{"formula": "TiN(100) slab, initially bare, with F surface coverage of 8.4 atoms per square nanometre", "case": "removal of one surface atom as TiF4(g), 0.71 nm² supercell", "xc": "r²SCAN+rVV10", "remark": "not checked against measurements; an upper bound", "energy cost of removal at the easiest site found, with any ligands abstracted from the surface [eV]": 3.74}
{"formula": "thermal ALD of RhAl on Al/Rh-terminated RhAl(110) from Rh(acac)3, then Al(N(CH3)2)3, then H2", "case": "doses: 10 Pa for 2 s then 100 Pa for 10 s then 100 Pa for 10 s, with 5 s purges, acac: acetylacetonate", "xc": "a mean-field microkinetic model on optB88-vdW//rev-vdW-DF2 (worse than guessing on published processes)", "remark": "this model missed its lab check; the model has no sink for the precursor's carbon, so any that stays limits growth; the cycles deposit an excess of the co-reactant's metal, with solid Al2O3 favoured", "net GPC (Al, 200 °C) [atoms/nm²]": 1.3, "net GPC (Rh, 200 °C) [atoms/nm²]": 0.00, "net GPC (Al, 300 °C) [atoms/nm²]": 2.3, "net GPC (Rh, 300 °C) [atoms/nm²]": 0.00, "net GPC (Al, 400 °C) [atoms/nm²]": 11, "net GPC (Rh, 400 °C) [atoms/nm²]": 0.077}
{"formula": "free-standing (010) slab of polar orthorhombic (Pca21) Hf0.5Zr0.5O2 with 12 cation layers", "case": "polar axis along c, alternating Hf and Zr planes, clean surfaces", "xc": "r²SCAN+rVV10", "remark": "not checked against measurements; the k-mesh can miss a band edge", "electron affinity from the bulk CBM, averaged over both surfaces [eV]": 3.05}
{"formula": "hydrogen interstitial in a-Ga2O3", "case": "32 potential electron traps sampled, Fermi level at the conduction band bottom", "xc": "HISS", "remark": "a learned potential made the glass", "sites stable in the -1 charge state, as a share of all sites [%]": 97, "sites stable in the +1 charge state, as a share of all sites [%]": 3}
{"formula": "A-type La2O3", "case": "zinc in an interstitial position (Zn_i)", "xc": "r²SCAN with HSE06 band edges", "remark": "a lower state may be missing; a charge may not be stable; a further charge may be stable", "lowest value of q among the stable charge states [e]": -4}
{"formula": "SiMe3(OMe) adsorbed on amorphous SiO2 with 4.1 F per nm²", "case": "coverage 0.69 per nm², intact", "xc": "HSE06-D3//r²SCAN+rVV10", "remark": "not checked against measurements; one small patch, and a learned potential made the glass; the surface is metastable, as it has a lower form", "energy of adsorption, negative when adsorption is favorable [eV]": -0.72}
{"formula": "H-terminated Si(001)-(2×1)", "case": "reaction Sn (second layer) + Si (top layer) → Sn (top layer) + Si (second layer) (direct exchange between the top two layers; the two bonded atoms swap places directly, with no adatom or vacancy to help), 2.36 nm² supercell", "xc": "r²SCAN+rVV10", "ΔZPE‡ [eV]": -0.10, "change in the calculated reaction energy on including ZPE [eV]": -0.03}
{"formula": "amorphous oxide with a metal composition of In:Ga:Zn = 1:1:4", "case": "Zn atom (neighbours O at 2.00, 2.02 and 2.03 Å; H at 1.64 Å; nearest metal Zn at 3.08 Å; 1.64 Å from the defect) at interstitial H (charge -1; as H on metal; nearest metals Zn at 1.6 Å, Zn at 1.8 Å, In at 2.9 Å, Zn at 3.0 Å and In at 3.3 Å)", "xc": "r²SCAN ΔSCF", "remark": "not checked against measurements; a learned potential made the glass; usually not the lowest form at this charge; without the cell's charged background, about 0.2 eV higher per unit of positive charge", "Zn 2p BE shift vs. mean Zn BE of the defect-free film [eV]": 0.32}
{"formula": "surface reaction BH2F_ads → BHF_ads + H_ads on single-crystal Mo(111)", "xc": "harmonic transition-state theory on r²SCAN+rVV10//rev-vdW-DF2", "remark": "the same calculation in rev-vdW-DF2 missed its lab check on barriers", "log10(kf/s⁻¹) at 200 °C": 11.7, "log10(kf/s⁻¹) at 300 °C": 12.0, "log10(kf/s⁻¹) at 400 °C": 12.2, "log10 of the backward rate constant in site⁻¹ s⁻¹ at 300 °C and unit coverages": 8.9, "log10 of the reaction probability per gas-surface collision at 300 °C": 0.0}
{"formula": "delta-SnAu", "sg": "P63/mmc", "case": "relaxed using the r2SCAN functional", "xc": "LAK + Boltzmann transport with a constant mean free path", "remark": "the same calculation in r2SCAN missed its lab check", "low-field ordinary Hall constant at 295 K for a field applied along the a direction (positive if hole-like) [×10⁻¹⁰ m³/C]": -1.23, "ordinary weak-field Hall coefficient at 295 K with the field along the c axis (negative for electron-like carriers) [×10⁻¹⁰ m³/C]": -2.22, "directionally averaged low-field Hall coefficient R0 at T = 295 K [×10⁻¹⁰ m³/C]": -1.56}
{"formula": "an O vacancy near the interface of amorphous SiO2 on amorphous InGaZnO4", "case": "1.2 Å into the amorphous InGaZnO4 from interface 2, total charge +2, reaction: H in the O vacancy + H on a nearby anion → the vacancy + H2", "xc": "HISS", "remark": "one path at one site in one model; the bonds that change differ from those named; an end point may not be fully relaxed; may include a change elsewhere in the stack; the path dips below its end; the reactants have a lower arrangement; not checked against measurements", "energy difference between final and initial states, E_f − Ei [eV]": 0.16}
{"formula": "H-terminated Si0.5Ge0.5(100)-(2×1) (one H per dimer atom)", "case": "reaction SiH4 → SiH3* + H* (opening one of the surface's Si-Ge bonds), surface cell area 1.22 nm²", "xc": "ωB97M-V//r²SCAN+rVV10", "remark": "not checked against measurements; one random arrangement of the alloy", "reaction energy with the products still adsorbed, referenced to the separated reactants [eV]": -0.31}
{"formula": "H on O's site in a stack of amorphous HfO2 between Ti3AlC(001) electrodes", "case": "1.8 Å from the electrode's outer plane at interface 1, at a site bonded to 1 Al + 2 Hf, 7.2×10¹³ per cm²", "xc": "HSE06", "remark": "one site in one model; run without spin", "Bader electrons gained by the electrode from the defect": 0.42, "Bader charge of the H atom [e]": -0.79}
{"formula": "Ir(111) with adsorbed CH3CH2CHCH2", "xc": "rev-vdW-DF2", "remark": "this method missed its lab check", "Ead (negative = bound) [eV]": -1.42, "formation energy with CH4(g) and H2(g) as reference states [eV]": 2.05}
{"formula": "freestanding HfO2 membrane with (100) faces and 6 cation layers, derived from the antipolar orthorhombic Pbca polymorph", "case": "indexed in a 10.0 × 5.2 × 5.0 Å basis, double-sided NH3 adsorption, 1 per side per 26 Å² cell", "xc": "r²SCAN+rVV10", "remark": "not checked against measurements", "surface energy γ (mean of both faces, relative to the crystal and free NH3 at 0 K) [J m-2]": 1.29, "total energy referenced to the bulk monoclinic (P21/c) crystal and isolated NH3 molecules at T = 0 K [meV per cation]": 377.6, "relative energy of the parent bulk polymorph, referenced to bulk monoclinic P21/c [meV per cation]": 24.0, "average adsorption energy E_ads per NH3 molecule, referenced to the clean slab (negative if favourable) [eV]": -1.769}
{"formula": "Si4O5N2 with an amorphous structure", "case": "reaction Si-O + HF → Si-F + H-O of one molecule with one Si-O bond, attack on Si bonded to 4 O, cleaving one typical 1.62 Å bond to O that bridges 2 Si at 131°", "xc": "rev-vdW-DF2 on r²SCAN+rVV10 geometries", "remark": "not checked against measurements; a learned potential made the glass", "relative energy ΔE of the reactant complex (free gas + empty glass = 0) [eV]": -0.45}
{"formula": "gas-phase reaction IrCl(PF3)2 + SiH4 → IrH(PF3)2 + SiH3Cl", "xc": "r²SCAN-D4//PBE0-D3(BJ)", "remark": "not checked against measurements", "ΔH_rxn at 298 K [kJ/mol]": 53.5}
{"formula": "amorphous InGaZnO4 (cooled at 3 K/ps)", "case": "Ga atom (bonded to 5 O at 1.92 to 2.01 Å), defect-free, quenched sample 2", "xc": "LAK on r²SCAN geometries", "remark": "such values missed their lab check; a learned potential made the glass", "⁷¹Ga quadrupolar coupling constant C_Q [MHz]": 29.5}
{"formula": "clean Pt(111) surface", "case": "reaction HfI4 → HfI3* + I*, surface cell area 1.07 nm²", "xc": "rev-vdW-DF2//r²SCAN+rVV10", "remark": "not checked against measurements; its electronic state is in doubt", "reaction energy from the separated reactants to the adsorbed products, with the surface annealed [eV]": -3.96}
{"formula": "amorphous Al2O3 with 7.2 OH per nm²", "case": "reaction O-[C3H9Si]* + MoOCl4 → O-MoOCl3* + [C3H9Si]Cl at a full inhibitor layer of (dimethylamino)trimethylsilane (bound by SiMe3(NMe2) + H* → SiC3H9* + C2H7N; 2.7 per nm²), less one molecule per cell,, 1.11 nm² cell", "xc": "r²SCAN+rVV10", "remark": "one patch of a glass that a learned potential made; the slab has a lower form", "reacting Si-Cl distance at the transition state [Å]": 2.52, "reacting Mo-O distance at the transition state [Å]": 1.97, "reacting Si-O distance at the transition state [Å]": 1.98, "reacting Mo-Cl distance at the transition state [Å]": 2.54}
{"formula": "SiF3-OAs(OH)2 + OH⁻ reaction in water (Si–O cleavage, cluster model of arsenic-doped oxide)", "case": "3 added explicit waters, c(etchant) = 1 mol/L, along the associative path", "xc": "ωB97M-V/C-PCM//B3LYP-D4", "remark": "this method missed its lab check", "Gibbs energy of the third reaction intermediate (adduct) minus the summed Gibbs energies of the individual reactants at 25 °C [kJ/mol]": -48.5, "ΔG of adduct intermediate IM4 with respect to the separate reactants at 25 °C [kJ/mol]": -26.0, "free energy of the product complex with respect to the isolated reactants at 25 °C [kJ/mol]": -82.9}
{"formula": "cubic BN", "case": "silicon in an interstitial position (Si_i)", "xc": "r2SCAN", "remark": "the guest may have taken a host atom's site", "nearest-neighbour Si–N distance, charge state +2 [Å]": 1.66, "nearest-neighbour Si–N distance, charge state 0 [Å]": 1.71}
{"formula": "Al(C5H5)(N(CH3)2)2* decomposition to Al(N(CH3)2)2* and C5H5* on the Al/Ni-terminated NiAl(110) slab", "xc": "RPBE//rev-vdW-DF2", "forward activation barrier from the adsorbed reactant [eV]": 0.73, "energy of the activated complex relative to the reactant in the gas phase [eV]": 0.36}
{"formula": "bare Cu(111) versus β-Si3N4(0001) with 6.0 OH and 6.0 NH per nm²", "case": "initial uptake of HfCl4 after the inhibitor acetic acid (100 Pa; a layer with a one-molecule gap in each cell wherever it stays), precursor at 10 Pa", "xc": "transition-state theory on rev-vdW-DF2//r²SCAN+rVV10 (no better than guessing on published processes)", "remark": "this method missed its lab check on sticking probabilities; first steps on ideal surfaces, not a film's selectivity; the slab has a lower form; this approach missed its lab check on selectivity; uptake on Cu(111) is rough; uptake on hydroxylated Si3N4 may be too low", "log10 of the uptake rate ratio, Cu(111) versus hydroxyl-terminated Si3N4, 250 °C": 8.4}